PtS2, sheet by LAK → electron affinity 4.6 eV
(110)-oriented Sr<sub>2</sub>P<sub>2</sub>O<sub>7</sub> surface (space group #12), d<sub>slab</sub> = 11.4 Å by GGA-PBEsol → electron affinity 1.2 eV
Sr<sub>2</sub>ScSbO<sub>6</sub>, (010) slab, thickness ≈ 11 Å by HSE → electron affinity 3.3 eV
(11-20)-oriented Ga<sub>4</sub>NP<sub>2</sub>As surface (space group #156), d<sub>slab</sub> = 7.4 Å by HLE17 → electron affinity 4.9 eV
(100)-oriented ordered SrS<sub>0.2</sub>Se<sub>0.8</sub> surface (space group #139), d<sub>slab</sub> = 4.4 Å by r²SCAN → electron affinity 1.8 eV
(010)-oriented PbSnSSe surface (space group #11), d<sub>slab</sub> = 4.2 Å by TM → electron affinity 3.3 eV
Sr2Nb2O7 (space group C2/m), (110) surface, 5.6 Å film by r2SCAN+D3(BJ) → electron affinity 2.2 eV
(100)-oriented ordered AgBS<sub>0.5</sub>Se<sub>1.5</sub> surface (space group #5), d<sub>slab</sub> = 4.5 Å by HSE → electron affinity 4.1 eV
(11-20)-oriented FrRuF<sub>6</sub> surface (space group #166), d<sub>slab</sub> = 12.2 Å by r2SCAN+D3(BJ) → electron affinity 6.2 eV
(11-20)-oriented ordered LiNbSe<sub>1.5</sub>S<sub>0.5</sub> surface (space group #156), d<sub>slab</sub> = 5.2 Å by HSE → electron affinity 4.3 eV
(11-20)-oriented GdCuO<sub>2</sub> surface (space group #166), d<sub>slab</sub> = 5.4 Å by GGA-PBEsol → electron affinity 2.2 eV
TiS3, neutral S-on-Ti antisite in a sheet, 32-atom cell by HSE (remark: doubtful) → electron affinity 4.9 eV
(110)-oriented ordered AgCl<sub>0.5</sub>Br<sub>0.5</sub> surface (space group #122), d<sub>slab</sub> = 8.5 Å by TASK → electron affinity 4.0 eV
AgIBr2 (space group C2/m), (100) surface, 3.7 Å film by LDA → electron affinity 4.9 eV
(010)-oriented HfSnGe<sub>2</sub>O<sub>8</sub> surface (space group #44), d<sub>slab</sub> = 9.9 Å by HISS → electron affinity 4.5 eV
PdSeO<sub>3</sub>, neutral Pd antisite on the Se site (Pd<sub>Se</sub>) in a sheet, calculated in a cell of 40 atoms by HISS → electron affinity 4.9 eV
SnGe2Se2Te (space group Cmc21), (110) surface, 11.4 Å film by r²SCAN → electron affinity 3.6 eV
(11-20)-oriented Pb<sub>2</sub>CdSnSe<sub>4</sub> surface (space group #160), d<sub>slab</sub> = 10.5 Å by HSE → electron affinity 3.9 eV
(100)-oriented NaMg<sub>2</sub>AlSe<sub>4</sub> surface (space group #121), d<sub>slab</sub> = 9.4 Å by BLYP+D3 → electron affinity 3.4 eV
ScSe<sub>2</sub>, Zr-on-Sc substitution (Zr<sub>Sc</sub>) in a sheet, 1/12 substitution by GGA-PBEsol → electron affinity 5.0 eV
CaAuBiSe3 (space group P21/m), (010) surface, 8.1 Å film by HSE → electron affinity 3.6 eV
Ga2SeS (space group R3m), sheet, 1 layer by rev-vdW-DF2 (remark: doubtful) → electron affinity 4.2 eV
(11-20)-oriented CuCoS<sub>2</sub> surface (space group #166), d<sub>slab</sub> = 11.6 Å by GGA-PBEsol → electron affinity 5.3 eV
Ca2Ni3O8 (space group C2/m), (110) surface, 15.0 Å film by r2SCAN+rVV10 → electron affinity 4.9 eV